{"compound": "InGaN2", "space_group": "P3m1", "system": "(11-20) surface, 5.0 Å film", "method": "PET-MAD-S 1.6+D3(BJ) (machine-learned potential)", "surface energy per unit area [J/m²]": 1.71}
{"compound": "rhombohedral NiFe(10-10) surface", "space_group": "R-3m", "system": "5.7 Å film", "method": "PBEsol", "surface energy per unit area [J/m²]": 2.67}
{"compound": "TaVC", "space_group": "P3m1", "system": "(11-20) surface, 4.5 Å film", "method": "WC", "remark": "doubtful: it includes the strain energy of another functional's geometry", "surface energy per unit area [J/m²]": 3.72}
{"compound": "tetragonal In2AlAs3(100) surface", "space_group": "I-4m2", "system": "8.4 Å film", "method": "optB88-vdW", "remark": "doubtful: it includes the strain energy of another functional's geometry", "surface energy per unit area [J/m²]": 0.69}
{"compound": "B1 indium mononitride(110) surface", "system": "8.2 Å film", "method": "PET-MAD-S 1.6 (machine-learned potential)", "surface energy per unit area [J/m²]": 1.84}
{"compound": "trigonal In2AlPSb2(11-20) surface", "space_group": "P3m1", "system": "6.5 Å film", "method": "PET-MAD-S 1.6 (machine-learned potential)", "surface energy per unit area [J/m²]": 0.45}
{"compound": "tetragonal ordered Al0.2Sc0.8N(100) surface", "space_group": "I4/m", "system": "6.9 Å film", "method": "PET-OMat-S (machine-learned potential)", "surface energy per unit area [J/m²]": 1.47}
{"compound": "SrFe2As2", "space_group": "I4/mmm", "system": "(101) surface, 11.3 Å film", "method": "PET-OMat-S (machine-learned potential)", "surface energy per unit area [J/m²]": 0.91}
{"compound": "orthorhombic ordered Sn0.5Si0.5O2(010) surface", "space_group": "P21212", "system": "7.4 Å film", "method": "r2SCAN", "surface energy per unit area [J/m²]": 1.18}
{"compound": "orthorhombic Ni3AgZn4(010) surface", "space_group": "Cmmm", "system": "12.0 Å film", "method": "MACE-MPA-0 (machine-learned potential)", "surface energy per unit area [J/m²]": 1.57}
{"compound": "cubic LiNiCdIn(110) surface", "space_group": "F-43m", "system": "9.0 Å film", "method": "PW91", "remark": "doubtful: it includes the strain energy of another functional's geometry", "surface energy per unit area [J/m²]": 0.98}
{"compound": "trigonal Mg2SnS3(10-10) surface", "space_group": "P-3m1", "system": "16.4 Å film", "method": "PBEsol", "surface energy per unit area [J/m²]": 0.78}
{"compound": "trigonal WSiC2(11-20) surface", "space_group": "P3m1", "system": "4.7 Å film", "method": "PET-OMat-S (machine-learned potential)", "surface energy per unit area [J/m²]": 1.88}
{"compound": "PbGe", "space_group": "F-43m", "system": "(110) surface, 11.4 Å film", "method": "PBE+D3(BJ)", "remark": "doubtful: it includes the strain energy of another functional's geometry", "surface energy per unit area [J/m²]": 0.63}
{"compound": "tetragonal strontium titanium trioxide(100) surface", "space_group": "I4/mcm", "system": "8.2 Å film", "method": "PBE", "remark": "doubtful: it includes the strain energy of another functional's geometry", "surface energy per unit area [J/m²]": 0.99}
{"compound": "AlB2-type lutetium diboride(11-20) surface", "system": "9.6 Å film", "method": "r2SCAN", "surface energy per unit area [J/m²]": 2.63}
{"compound": "monoclinic Pb6SeS5(010) surface", "space_group": "C2/m", "system": "19.2 Å film", "method": "PET-OMat-S (machine-learned potential)", "surface energy per unit area [J/m²]": 0.38}
{"compound": "WC-type niobium(III) nitride(11-20) surface", "system": "4.4 Å film", "method": "PW91", "remark": "doubtful: it includes the strain energy of another functional's geometry", "surface energy per unit area [J/m²]": 2.90}
{"compound": "delafossite CuInO2", "space_group": "R-3m", "system": "(11-20) surface, 10.1 Å film", "method": "MACE-MPA-0+D3(BJ) (machine-learned potential)", "surface energy per unit area [J/m²]": 1.11}
{"compound": "rhombohedral HfTaSi2(11-20) surface", "space_group": "R-3m", "system": "3.7 Å film", "method": "PBEsol", "surface energy per unit area [J/m²]": 1.98}
{"compound": "hcp gold(0001) surface", "system": "12.2 Å film", "method": "PET-MAD-S 1.6 (machine-learned potential)", "surface energy per unit area [J/m²]": 0.73, "expt.": "Au (Fm-3m): mean surface energy = 1.4 J/m² (solid-vapor)"}
{"compound": "MgNb2O5", "space_group": "Cmcm", "system": "(001) surface, 14.7 Å film", "method": "PBEsol", "surface energy per unit area [J/m²]": 0.71}
{"compound": "cubic HfOS (hafnium oxysulfide)", "space_group": "P213", "system": "(001) surface, 11.3 Å film", "method": "PBE", "remark": "doubtful: it includes the strain energy of another functional's geometry", "surface energy per unit area [J/m²]": 1.53}
{"compound": "tetragonal Ag2HgSiTe4(100) surface", "space_group": "I-42m", "system": "9.3 Å film", "method": "LDA", "surface energy per unit area [J/m²]": 0.55}